According to r²SCAN, langasite-type La3Ga5ZrO14 has a strongest infrared line of 501 cm-1, a strongest infrared line's intensity of 2215 km/mol, a total infrared intensity of 17511 km/mol and a highest polar longitudinal frequency of 747 cm-1.